Relaxed structures from a DFT study of Zn in place of Ga at the 180° domain wall on (21-30) in wurtzite GaN

They can include metastable forms and reference structures, such as a clean host or a free molecule. Learned potentials proposed many of the starting structures, and made any amorphous part.

The defect with the wall at one place (Ga107N108Zn, charge -1), relaxed in r2SCAN+rVV10:
216
Lattice="10.3488 0 0 0 8.4054 0 -0.0001 2.9988 28.1843" pbc="T T T"
N 2.778 0.243 0.388
N 7.952 0.243 0.389
Ga 4.754 0.26 0.398
Ga 9.928 0.26 0.397
N 0.19 2.032 0.74
Ga 2.166 2.013 0.744
N 5.364 2.031 0.741
Ga 7.341 2.013 0.744
N 2.772 5.656 1.438
N 7.946 5.656 1.439
Ga 4.752 5.661 1.453
Ga 9.926 5.662 1.451
Ga 2.144 7.443 1.748
Ga 7.318 7.442 1.748
N 0.204 7.452 1.757
N 5.378 7.452 1.758
Ga 9.903 2.649 2.449
Ga 4.729 2.649 2.45
N 2.787 2.651 2.452
N 7.961 2.651 2.452
N 0.2 4.442 2.798
Ga 2.144 4.447 2.795
N 5.374 4.442 2.802
Ga 7.318 4.447 2.796
N 2.781 8.051 3.485
Ga 4.728 8.055 3.498
N 7.955 8.051 3.485
Ga 9.902 8.055 3.496
N 0.194 1.448 3.833
Ga 2.143 1.444 3.842
N 5.368 1.448 3.836
Ga 7.317 1.444 3.842
N 2.781 5.046 4.528
Ga 4.728 5.047 4.541
N 7.955 5.046 4.528
Ga 9.903 5.048 4.535
N 0.194 6.849 4.868
Ga 2.144 6.849 4.876
N 5.368 6.849 4.872
Ga 7.318 6.849 4.877
N 2.781 2.046 5.566
Ga 4.73 2.046 5.577
N 7.955 2.046 5.567
Ga 9.905 2.046 5.573
N 0.194 3.846 5.906
Ga 2.143 3.847 5.922
N 5.368 3.847 5.917
Ga 7.317 3.847 5.923
N 2.781 7.449 6.603
Ga 4.73 7.448 6.616
N 7.955 7.449 6.603
Ga 9.905 7.448 6.612
N 0.194 0.843 6.947
Ga 2.143 0.844 6.962
N 5.369 0.844 6.954
Ga 7.318 0.845 6.963
N 2.783 4.446 7.646
N 7.954 4.447 7.648
Ga 4.731 4.446 7.663
Ga 9.906 4.446 7.65
N 0.194 6.246 7.983
Ga 2.142 6.247 7.997
N 5.368 6.25 7.992
Ga 7.316 6.249 7.997
N 2.782 1.442 8.684
Ga 4.73 1.446 8.697
N 7.957 1.442 8.686
Ga 9.909 1.446 8.693
N 0.195 3.247 9.012
Ga 2.139 3.241 9.041
N 5.37 3.244 9.037
Ga 7.318 3.241 9.043
Ga 4.729 6.848 9.743
Ga 9.907 6.841 9.736
N 2.788 6.851 9.718
N 7.961 6.853 9.72
N 0.199 8.632 10.053
Ga 2.139 8.645 10.087
N 5.375 8.645 10.071
Ga 7.318 8.647 10.089
N 2.795 3.844 10.76
N 7.968 3.846 10.766
Ga 9.915 3.844 10.782
Ga 4.728 3.852 10.792
N 0.186 5.639 11.08
Ga 2.163 5.629 11.082
N 5.361 5.64 11.087
Ga 7.343 5.634 11.084
N 2.781 9.262 11.779
Ga 4.75 9.29 11.792
N 7.952 9.264 11.785
Ga 9.938 9.292 11.78
N 0.207 2.63 12.071
Ga 2.143 2.633 12.149
N 5.377 2.648 12.136
Ga 7.355 2.634 12.149
N 2.236 6.245 12.916
N 7.403 6.248 12.919
Ga 0.253 6.257 12.94
Ga 5.435 6.268 12.935
Ga 2.838 8.016 13.273
N 4.818 8.038 13.274
Ga 8.034 8.013 13.276
N 10.004 8.044 13.262
N 2.333 3.241 13.947
Zn 0.236 3.254 13.991
Ga 5.414 3.259 13.988
N 7.397 3.255 13.986
Ga 2.862 5.022 14.269
Ga 8.057 5.038 14.281
N 4.813 5.061 14.297
N 9.961 5.109 14.304
N 2.223 8.646 14.988
N 7.396 8.644 14.986
Ga 0.273 8.658 14.984
Ga 5.459 8.65 14.982
Ga 2.861 2.046 15.308
N 4.817 2.03 15.35
Ga 8.056 2.04 15.328
N 9.963 1.992 15.392
Ga 0.276 5.642 16.011
N 2.23 5.643 16.021
N 7.397 5.648 16.032
Ga 5.457 5.652 16.026
Ga 2.862 7.441 16.364
N 4.813 7.45 16.378
Ga 8.051 7.442 16.367
N 9.994 7.442 16.389
Ga 0.275 2.632 17.055
N 2.229 2.638 17.068
Ga 5.457 2.642 17.067
N 7.398 2.643 17.077
Ga 2.86 4.441 17.395
N 4.812 4.444 17.414
Ga 8.044 4.443 17.4
N 9.991 4.44 17.416
Ga 0.278 8.05 18.101
N 2.229 8.046 18.109
Ga 5.455 8.048 18.099
N 7.404 8.049 18.109
Ga 2.865 9.849 18.443
Ga 8.047 9.85 18.447
N 4.815 9.846 18.462
N 9.993 9.846 18.478
Ga 0.28 5.043 19.134
N 2.23 5.044 19.146
Ga 5.455 5.044 19.136
N 7.404 5.045 19.148
Ga 2.867 6.845 19.483
N 4.817 6.845 19.496
Ga 8.044 6.846 19.483
N 9.992 6.844 19.5
Ga 0.282 10.448 20.188
N 2.232 10.448 20.192
Ga 5.456 10.448 20.182
N 7.404 10.448 20.193
Ga 2.869 3.845 20.522
N 4.818 3.845 20.534
Ga 8.044 3.845 20.523
N 9.993 3.846 20.538
Ga 0.281 7.446 21.22
N 2.232 7.446 21.228
Ga 5.457 7.446 21.219
N 7.406 7.447 21.228
Ga 2.869 9.247 21.567
N 4.819 9.247 21.578
Ga 8.044 9.248 21.568
N 9.993 9.246 21.584
Ga 0.282 4.445 22.26
N 2.232 4.445 22.266
Ga 5.456 4.444 22.259
N 7.406 4.445 22.266
Ga 2.869 6.246 22.605
N 4.819 6.245 22.614
Ga 8.044 6.246 22.606
N 9.993 6.245 22.616
Ga 0.281 9.847 23.308
N 2.232 9.848 23.31
Ga 5.455 9.847 23.305
N 7.405 9.848 23.311
Ga 2.871 3.244 23.641
Ga 8.046 3.245 23.642
N 4.819 3.245 23.652
N 9.993 3.246 23.654
Ga 0.282 6.848 24.34
N 2.231 6.843 24.345
Ga 5.457 6.847 24.339
N 7.405 6.844 24.346
Ga 2.872 8.642 24.684
N 4.819 8.645 24.697
Ga 8.046 8.642 24.684
N 9.993 8.645 24.698
Ga 0.281 3.845 25.386
N 2.225 3.85 25.38
Ga 5.456 3.844 25.385
N 7.4 3.85 25.38
Ga 2.871 5.643 25.731
N 4.813 5.641 25.729
Ga 8.045 5.643 25.731
N 9.987 5.641 25.729
N 2.221 9.245 26.423
N 7.395 9.245 26.423
Ga 0.281 9.255 26.434
Ga 5.456 9.255 26.433
Ga 2.848 11.036 26.728
N 4.827 11.041 26.742
Ga 8.021 11.036 26.729
N 10.002 11.041 26.742
Ga 0.259 6.279 27.437
N 2.235 6.26 27.44
Ga 5.433 6.279 27.438
N 7.409 6.26 27.44
Ga 2.846 8.032 27.784
N 4.821 8.049 27.793
Ga 8.019 8.031 27.784
N 9.995 8.049 27.792

The defect with the wall at one place (Ga107N108Zn, charge -1), relaxed in r2SCAN+rVV10:
216
Lattice="10.3488 0 0 0 8.4054 0 -0.0001 2.9988 28.1843" pbc="T T T"
N 2.778 0.243 0.389
N 7.952 0.243 0.389
Ga 4.754 0.26 0.398
Ga 9.928 0.261 0.397
N 0.189 2.032 0.74
Ga 2.166 2.013 0.744
N 5.364 2.032 0.741
Ga 7.34 2.013 0.744
N 2.772 5.656 1.438
N 7.946 5.656 1.438
Ga 4.752 5.661 1.452
Ga 9.926 5.662 1.451
Ga 2.143 7.443 1.748
Ga 7.317 7.443 1.748
N 0.204 7.452 1.757
N 5.378 7.452 1.759
Ga 9.903 2.649 2.449
Ga 4.728 2.649 2.45
N 2.786 2.651 2.452
N 7.96 2.651 2.453
N 0.199 4.442 2.797
Ga 2.143 4.448 2.795
N 5.373 4.442 2.801
Ga 7.317 4.448 2.795
N 2.78 8.051 3.485
Ga 4.727 8.055 3.498
N 7.954 8.051 3.485
Ga 9.902 8.055 3.496
N 0.193 1.448 3.833
Ga 2.142 1.444 3.842
N 5.368 1.448 3.836
Ga 7.316 1.444 3.842
N 2.78 5.047 4.527
Ga 4.727 5.048 4.539
N 7.954 5.047 4.527
Ga 9.902 5.048 4.534
N 0.193 6.849 4.869
Ga 2.143 6.849 4.877
N 5.367 6.849 4.872
Ga 7.318 6.85 4.877
N 2.78 2.046 5.567
Ga 4.729 2.046 5.577
N 7.954 2.046 5.567
Ga 9.904 2.046 5.573
N 0.193 3.846 5.903
Ga 2.142 3.848 5.92
N 5.367 3.847 5.914
Ga 7.316 3.848 5.92
N 2.78 7.449 6.604
Ga 4.729 7.449 6.616
N 7.954 7.45 6.604
Ga 9.904 7.45 6.613
N 0.193 0.844 6.949
Ga 2.142 0.845 6.963
N 5.367 0.845 6.955
Ga 7.318 0.845 6.964
N 2.781 4.447 7.642
N 7.953 4.447 7.643
Ga 9.903 4.446 7.645
Ga 4.729 4.446 7.658
N 0.193 6.244 7.983
Ga 2.142 6.247 8.001
N 5.367 6.248 7.992
Ga 7.316 6.248 8
N 2.781 1.445 8.687
Ga 4.73 1.445 8.702
N 7.956 1.445 8.688
Ga 9.91 1.445 8.699
Ga 2.138 3.248 9.04
N 5.369 3.247 9.033
Ga 7.317 3.247 9.041
N 0.193 3.251 9.009
N 2.781 6.845 9.723
N 7.954 6.845 9.721
Ga 9.904 6.842 9.73
Ga 4.727 6.85 9.736
N 0.193 8.633 10.058
Ga 2.138 8.644 10.08
N 5.37 8.648 10.077
Ga 7.318 8.645 10.082
Ga 4.726 3.846 10.784
Ga 9.913 3.84 10.776
N 2.789 3.852 10.756
N 7.962 3.853 10.76
N 0.198 5.646 11.107
Ga 2.139 5.64 11.126
N 5.372 5.645 11.11
Ga 7.316 5.643 11.123
N 2.794 9.245 11.8
N 7.967 9.247 11.807
Ga 4.727 9.264 11.827
Ga 9.914 9.267 11.815
N 0.2 2.618 12.057
Ga 2.139 2.636 12.132
N 5.371 2.639 12.125
Ga 7.354 2.637 12.134
N 2.78 6.265 12.823
Ga 4.754 6.284 12.831
N 7.943 6.261 12.818
Ga 9.932 6.283 12.838
Ga 2.162 8.037 13.17
Ga 7.343 8.03 13.172
N 0.192 8.06 13.171
N 5.365 8.056 13.178
N 2.327 3.23 13.936
N 7.393 3.243 13.975
Zn 0.236 3.255 13.972
Ga 5.415 3.262 13.973
Ga 2.837 4.997 14.304
N 4.83 5.045 14.317
Ga 8.045 5.008 14.32
N 9.984 5.09 14.326
N 2.241 8.648 15.013
N 7.409 8.647 15.015
Ga 0.253 8.665 15.026
Ga 5.436 8.661 15.026
Ga 2.862 2.039 15.301
N 4.813 2.04 15.346
Ga 8.057 2.031 15.321
N 9.961 2.001 15.388
Ga 0.281 5.643 16.008
N 2.23 5.645 16.028
Ga 5.46 5.65 16.018
N 7.396 5.649 16.038
Ga 2.865 7.442 16.359
N 4.81 7.441 16.384
Ga 8.054 7.442 16.361
N 9.992 7.435 16.396
Ga 0.278 2.637 17.054
N 2.232 2.641 17.064
Ga 5.459 2.647 17.067
N 7.4 2.645 17.074
Ga 2.865 4.438 17.401
N 4.816 4.447 17.416
Ga 8.048 4.441 17.406
N 9.994 4.442 17.42
Ga 0.282 8.05 18.107
N 2.232 8.044 18.11
Ga 5.459 8.047 18.104
N 7.406 8.046 18.11
Ga 2.866 9.848 18.439
Ga 8.048 9.849 18.443
N 4.817 9.846 18.459
N 9.995 9.847 18.475
Ga 0.282 5.043 19.136
N 2.232 5.045 19.148
Ga 5.457 5.044 19.137
N 7.406 5.046 19.151
Ga 2.869 6.846 19.484
N 4.819 6.845 19.498
Ga 8.046 6.847 19.485
N 9.994 6.844 19.502
Ga 0.283 10.448 20.187
N 2.234 10.448 20.19
Ga 5.457 10.447 20.18
N 7.406 10.448 20.191
Ga 2.87 3.844 20.523
N 4.82 3.844 20.535
Ga 8.046 3.844 20.524
N 9.994 3.845 20.539
Ga 0.283 7.446 21.222
N 2.233 7.446 21.229
Ga 5.458 7.446 21.221
N 7.407 7.447 21.23
Ga 2.871 9.248 21.566
N 4.82 9.247 21.577
Ga 8.046 9.248 21.567
N 9.995 9.247 21.583
Ga 0.283 4.445 22.261
N 2.233 4.445 22.266
Ga 5.457 4.444 22.259
N 7.407 4.445 22.267
Ga 2.87 6.245 22.606
N 4.82 6.245 22.615
Ga 8.045 6.245 22.607
N 9.994 6.245 22.617
Ga 0.282 9.848 23.307
N 2.232 9.848 23.31
Ga 5.456 9.848 23.305
N 7.406 9.848 23.31
Ga 2.872 3.244 23.642
Ga 8.047 3.244 23.642
N 4.82 3.245 23.653
N 9.994 3.245 23.654
Ga 0.283 6.848 24.341
N 2.232 6.843 24.346
Ga 5.457 6.847 24.34
N 7.406 6.843 24.346
Ga 2.872 8.642 24.684
N 4.819 8.646 24.696
Ga 8.046 8.642 24.684
N 9.994 8.646 24.698
Ga 0.282 3.844 25.387
N 2.226 3.85 25.38
Ga 5.456 3.844 25.386
N 7.4 3.85 25.38
Ga 2.871 5.642 25.732
N 4.813 5.641 25.729
Ga 8.045 5.642 25.732
N 9.988 5.641 25.73
N 2.221 9.245 26.422
N 7.395 9.245 26.423
Ga 0.282 9.255 26.434
Ga 5.456 9.255 26.433
Ga 2.848 11.036 26.729
N 4.828 11.041 26.742
Ga 8.022 11.036 26.729
N 10.002 11.041 26.743
Ga 0.259 6.279 27.438
N 2.235 6.26 27.44
Ga 5.433 6.279 27.438
N 7.409 6.26 27.44
Ga 2.846 8.032 27.784
N 4.821 8.049 27.792
Ga 8.019 8.032 27.783
N 9.995 8.049 27.791

The defect with the wall at one place (Ga107N108Zn, charge -1), relaxed in r2SCAN+rVV10:
216
Lattice="10.3488 0 0 0 8.4054 0 -0.0001 2.9988 28.1843" pbc="T T T"
N 2.782 0.243 0.391
N 7.956 0.243 0.392
Ga 4.758 0.26 0.4
Ga 9.932 0.26 0.4
N 0.193 2.032 0.743
Ga 2.17 2.012 0.746
N 5.368 2.032 0.743
Ga 7.344 2.013 0.746
N 2.776 5.656 1.44
N 7.949 5.656 1.441
Ga 4.755 5.661 1.455
Ga 9.93 5.662 1.454
Ga 2.147 7.443 1.751
Ga 7.321 7.442 1.751
N 0.207 7.452 1.76
N 5.382 7.452 1.761
Ga 4.732 2.649 2.452
Ga 9.907 2.65 2.451
N 2.79 2.651 2.454
N 7.964 2.651 2.454
N 0.203 4.442 2.801
Ga 2.147 4.448 2.797
N 5.377 4.442 2.803
Ga 7.321 4.448 2.798
N 2.784 8.051 3.488
Ga 4.731 8.055 3.501
N 7.958 8.051 3.488
Ga 9.906 8.055 3.499
N 0.197 1.448 3.835
Ga 2.146 1.444 3.844
N 5.372 1.448 3.837
Ga 7.32 1.444 3.844
N 2.784 5.047 4.529
Ga 4.731 5.048 4.541
N 7.958 5.047 4.53
Ga 9.906 5.048 4.538
N 0.197 6.849 4.873
Ga 2.147 6.85 4.88
N 5.371 6.849 4.875
Ga 7.322 6.849 4.88
N 2.784 2.047 5.569
Ga 4.733 2.046 5.577
N 7.958 2.046 5.569
Ga 9.908 2.046 5.576
N 0.197 3.847 5.909
Ga 2.146 3.848 5.923
N 5.371 3.847 5.916
Ga 7.32 3.848 5.924
N 2.784 7.449 6.607
Ga 4.733 7.449 6.619
N 7.958 7.449 6.608
Ga 9.908 7.449 6.617
N 0.197 0.845 6.95
Ga 2.145 0.846 6.964
N 5.371 0.845 6.954
Ga 7.321 0.845 6.965
N 2.785 4.448 7.646
N 7.957 4.447 7.647
Ga 4.733 4.447 7.659
Ga 9.907 4.447 7.652
N 0.197 6.246 7.989
Ga 2.146 6.248 8.004
N 5.371 6.248 7.995
Ga 7.321 6.247 8.005
N 2.785 1.446 8.687
Ga 4.734 1.445 8.699
N 7.96 1.444 8.687
Ga 9.912 1.445 8.699
N 0.196 3.249 9.017
Ga 2.142 3.248 9.045
N 5.374 3.246 9.031
Ga 7.324 3.246 9.049
N 2.786 6.849 9.727
Ga 4.736 6.848 9.743
N 7.958 6.845 9.729
Ga 9.91 6.843 9.74
N 0.196 8.639 10.061
Ga 2.14 8.65 10.081
N 5.374 8.65 10.072
Ga 7.323 8.649 10.082
N 2.792 3.85 10.761
Ga 4.734 3.849 10.774
N 7.959 3.842 10.769
Ga 9.914 3.84 10.782
N 0.197 5.647 11.115
Ga 2.142 5.642 11.119
N 5.375 5.648 11.119
Ga 7.324 5.639 11.125
N 2.796 9.25 11.803
Ga 4.733 9.252 11.819
N 7.965 9.25 11.802
Ga 9.914 9.266 11.817
N 0.226 2.622 12.082
N 5.372 2.641 12.141
Ga 2.132 2.642 12.159
Ga 7.325 2.641 12.181
N 2.799 6.249 12.843
N 7.968 6.243 12.852
Ga 4.732 6.261 12.867
Ga 9.913 6.252 12.877
Ga 2.157 8.035 13.158
N 5.366 8.046 13.169
Ga 7.35 8.035 13.164
N 0.184 8.052 13.164
N 7.865 3.24 13.889
N 2.795 3.265 13.858
Ga 4.773 3.282 13.866
Zn 9.958 3.275 13.86
Ga 2.148 5.03 14.206
Ga 7.354 5.013 14.216
N 0.21 5.108 14.232
N 5.361 5.062 14.223
N 2.236 8.642 15.003
N 7.408 8.641 15.01
Ga 0.251 8.661 15.017
Ga 5.44 8.67 15.011
Ga 2.833 2.017 15.343
Ga 8.051 2.017 15.342
N 4.813 2.03 15.359
N 9.988 1.985 15.41
N 2.255 5.649 16.065
Ga 0.262 5.654 16.056
Ga 5.435 5.662 16.06
N 7.413 5.653 16.062
Ga 2.87 7.437 16.355
Ga 8.05 7.438 16.358
N 9.985 7.439 16.395
N 4.811 7.454 16.379
Ga 0.278 2.633 17.058
N 2.228 2.646 17.074
Ga 5.466 2.646 17.053
N 7.402 2.644 17.077
Ga 2.873 4.441 17.403
N 4.818 4.439 17.422
Ga 8.05 4.439 17.399
N 9.992 4.434 17.427
N 2.234 8.049 18.109
N 7.409 8.048 18.11
Ga 0.284 8.053 18.108
Ga 5.463 8.054 18.104
Ga 2.872 9.847 18.446
Ga 8.051 9.848 18.448
N 9.996 9.847 18.483
N 4.821 9.851 18.458
Ga 0.287 5.042 19.144
Ga 5.465 5.044 19.143
N 2.236 5.043 19.154
N 7.411 5.043 19.152
Ga 2.871 6.846 19.482
N 4.822 6.846 19.495
Ga 8.048 6.845 19.483
N 9.998 6.843 19.501
Ga 0.287 10.448 20.192
N 2.237 10.449 20.194
Ga 5.461 10.448 20.181
N 7.409 10.448 20.194
Ga 2.874 3.845 20.528
N 4.823 3.844 20.538
Ga 8.049 3.844 20.526
N 9.998 3.844 20.543
Ga 0.286 7.446 21.223
N 2.237 7.446 21.229
Ga 5.461 7.446 21.22
N 7.411 7.446 21.23
Ga 2.874 9.247 21.569
N 4.824 9.247 21.578
Ga 8.049 9.247 21.569
N 9.998 9.245 21.587
Ga 0.287 4.444 22.265
N 2.236 4.445 22.271
Ga 5.462 4.444 22.262
N 7.411 4.444 22.27
Ga 2.874 6.246 22.607
N 4.824 6.245 22.615
Ga 8.049 6.245 22.608
N 9.998 6.245 22.619
Ga 0.286 9.847 23.311
N 2.236 9.848 23.312
Ga 5.46 9.847 23.306
N 7.41 9.847 23.312
Ga 2.876 3.244 23.645
Ga 8.05 3.244 23.645
N 4.824 3.245 23.655
N 9.998 3.245 23.657
Ga 0.287 6.848 24.343
N 2.236 6.843 24.348
Ga 5.461 6.847 24.341
N 7.41 6.843 24.348
Ga 2.876 8.642 24.686
N 4.823 8.645 24.698
Ga 8.05 8.642 24.687
N 9.998 8.645 24.701
Ga 0.286 3.844 25.39
N 2.229 3.849 25.383
Ga 5.46 3.844 25.388
N 7.404 3.849 25.383
Ga 2.875 5.642 25.734
N 4.817 5.641 25.73
Ga 8.049 5.642 25.734
N 9.991 5.641 25.732
N 2.225 9.245 26.425
N 7.399 9.245 26.425
Ga 0.285 9.254 26.437
Ga 5.46 9.254 26.435
Ga 2.851 11.036 26.732
N 4.832 11.041 26.745
Ga 8.026 11.036 26.732
N 10.006 11.041 26.746
Ga 0.263 6.279 27.44
N 2.239 6.26 27.442
Ga 5.437 6.279 27.439
N 7.413 6.26 27.442
Ga 2.849 8.031 27.786
N 4.825 8.049 27.794
Ga 8.023 8.031 27.786
N 9.999 8.049 27.795

The defect with the wall at one place (Ga107N108Zn, charge -1), relaxed in r2SCAN+rVV10:
216
Lattice="10.3488 0 0 0 8.4054 0 -0.0001 2.9988 28.1843" pbc="T T T"
N 2.782 0.243 0.391
N 7.956 0.243 0.391
Ga 4.758 0.26 0.4
Ga 9.932 0.26 0.4
N 0.194 2.032 0.743
Ga 2.17 2.013 0.746
N 5.368 2.032 0.743
Ga 7.345 2.013 0.746
N 2.776 5.656 1.441
N 7.95 5.656 1.44
Ga 4.756 5.661 1.455
Ga 9.93 5.662 1.454
Ga 2.147 7.443 1.751
Ga 7.322 7.442 1.75
N 0.208 7.452 1.76
N 5.382 7.452 1.761
Ga 4.732 2.649 2.453
Ga 9.907 2.649 2.451
N 2.79 2.65 2.455
N 7.965 2.65 2.454
N 0.204 4.442 2.801
Ga 2.147 4.447 2.798
N 5.378 4.442 2.804
Ga 7.321 4.447 2.798
N 2.784 8.051 3.487
Ga 4.731 8.055 3.5
N 7.958 8.051 3.487
Ga 9.906 8.055 3.499
N 0.198 1.448 3.836
Ga 2.146 1.444 3.845
N 5.372 1.448 3.838
Ga 7.321 1.444 3.844
N 2.784 5.047 4.53
Ga 4.732 5.047 4.542
N 7.958 5.046 4.53
Ga 9.906 5.048 4.538
N 0.197 6.849 4.872
Ga 2.147 6.849 4.88
N 5.372 6.849 4.874
Ga 7.322 6.849 4.879
N 2.784 2.046 5.569
Ga 4.733 2.045 5.578
N 7.958 2.046 5.569
Ga 9.908 2.046 5.576
N 0.197 3.846 5.909
Ga 2.146 3.847 5.924
N 5.371 3.846 5.917
Ga 7.32 3.847 5.923
N 2.784 7.449 6.606
Ga 4.733 7.449 6.617
N 7.958 7.449 6.606
Ga 9.908 7.449 6.616
N 0.197 0.844 6.951
Ga 2.146 0.845 6.966
N 5.372 0.844 6.956
Ga 7.322 0.845 6.965
N 2.785 4.446 7.647
N 7.957 4.447 7.646
Ga 4.733 4.445 7.66
Ga 9.907 4.446 7.652
N 0.197 6.245 7.987
Ga 2.146 6.247 8.002
N 5.371 6.247 7.993
Ga 7.321 6.247 8.003
N 2.785 1.445 8.689
Ga 4.734 1.445 8.7
N 7.961 1.444 8.687
Ga 9.912 1.446 8.699
N 0.196 3.25 9.019
Ga 2.142 3.247 9.047
N 5.374 3.245 9.034
Ga 7.325 3.246 9.047
N 2.786 6.848 9.724
Ga 4.734 6.846 9.739
N 7.959 6.846 9.724
Ga 9.909 6.842 9.735
N 0.197 8.636 10.062
Ga 2.142 8.648 10.086
N 5.375 8.647 10.073
Ga 7.325 8.648 10.086
Ga 4.736 3.846 10.781
N 7.96 3.845 10.768
Ga 9.917 3.837 10.787
N 2.792 3.85 10.765
N 0.197 5.649 11.111
Ga 2.142 5.646 11.119
N 5.376 5.649 11.115
Ga 7.325 5.644 11.121
N 2.792 9.239 11.807
N 7.959 9.246 11.806
Ga 4.733 9.251 11.814
Ga 9.915 9.268 11.811
N 0.223 2.624 12.091
Ga 2.132 2.638 12.154
N 5.364 2.642 12.153
Ga 7.323 2.643 12.17
N 2.795 6.253 12.84
N 7.963 6.253 12.845
Ga 9.913 6.246 12.87
Ga 4.732 6.25 12.86
Ga 2.137 8.042 13.202
N 5.382 8.046 13.194
Ga 7.327 8.046 13.203
N 0.198 8.056 13.188
N 2.797 3.24 13.888
N 7.9 3.239 13.888
Zn 9.905 3.249 13.903
Ga 4.734 3.253 13.905
Ga 2.145 5.029 14.194
N 5.352 5.046 14.213
Ga 7.347 5.019 14.195
N 0.205 5.097 14.22
N 2.788 8.657 14.905
Ga 4.756 8.683 14.906
N 7.949 8.657 14.915
Ga 9.934 8.687 14.912
Ga 2.147 2.024 15.247
Ga 7.348 2.035 15.241
N 0.21 2.001 15.314
N 5.358 2.043 15.271
N 7.405 5.641 16.047
Ga 0.258 5.661 16.039
Ga 5.432 5.661 16.046
N 2.247 5.641 16.056
Ga 2.845 7.412 16.39
N 4.825 7.434 16.402
Ga 8.023 7.409 16.393
N 9.99 7.426 16.413
Ga 0.263 2.644 17.101
N 7.414 2.648 17.1
N 2.255 2.656 17.106
Ga 5.435 2.654 17.101
Ga 2.875 4.438 17.399
N 4.816 4.448 17.422
Ga 8.052 4.433 17.39
N 9.989 4.442 17.423
Ga 0.283 8.053 18.098
N 2.228 8.054 18.114
Ga 5.462 8.051 18.099
N 7.402 8.05 18.116
Ga 8.048 9.848 18.444
Ga 2.872 9.851 18.443
N 4.817 9.842 18.468
N 9.989 9.842 18.482
Ga 0.287 5.049 19.141
N 7.412 5.046 19.146
Ga 5.466 5.051 19.144
N 2.236 5.049 19.153
Ga 2.872 6.847 19.488
N 4.821 6.849 19.499
Ga 8.05 6.844 19.488
N 9.998 6.848 19.503
Ga 0.288 10.448 20.194
N 2.236 10.448 20.197
Ga 5.463 10.448 20.188
N 7.409 10.447 20.195
Ga 2.872 3.846 20.524
N 4.823 3.845 20.535
Ga 8.048 3.845 20.522
N 9.998 3.846 20.538
Ga 0.286 7.447 21.223
N 2.236 7.449 21.232
Ga 5.461 7.447 21.222
N 7.41 7.447 21.231
Ga 2.874 9.249 21.571
N 4.823 9.248 21.582
Ga 8.049 9.248 21.57
N 9.998 9.247 21.587
Ga 0.287 4.445 22.262
N 2.236 4.446 22.269
Ga 5.461 4.444 22.261
N 7.41 4.445 22.267
Ga 2.874 6.246 22.608
N 4.823 6.245 22.616
Ga 8.049 6.245 22.608
N 9.998 6.246 22.619
Ga 0.286 9.848 23.311
N 2.236 9.849 23.315
Ga 5.46 9.848 23.308
N 7.41 9.848 23.313
Ga 2.876 3.245 23.645
Ga 8.05 3.245 23.643
N 4.824 3.246 23.655
N 9.998 3.246 23.656
Ga 0.287 6.848 24.343
N 2.236 6.844 24.348
Ga 5.461 6.847 24.342
N 7.41 6.843 24.348
Ga 2.876 8.642 24.688
N 4.823 8.646 24.699
Ga 8.05 8.642 24.687
N 9.998 8.646 24.701
Ga 0.286 3.845 25.389
Ga 5.46 3.845 25.388
N 7.404 3.85 25.382
N 2.23 3.85 25.383
Ga 2.875 5.643 25.734
N 4.817 5.641 25.731
Ga 8.049 5.643 25.734
N 9.992 5.641 25.732
N 2.225 9.245 26.426
N 7.399 9.245 26.425
Ga 0.286 9.255 26.437
Ga 5.46 9.255 26.436
Ga 2.852 11.036 26.731
N 4.832 11.041 26.745
Ga 8.026 11.036 26.731
N 10.006 11.041 26.745
Ga 0.263 6.279 27.44
N 2.24 6.26 27.443
Ga 5.437 6.279 27.44
N 7.413 6.26 27.442
Ga 2.85 8.032 27.787
N 4.825 8.049 27.795
Ga 8.024 8.031 27.786
N 9.999 8.049 27.794
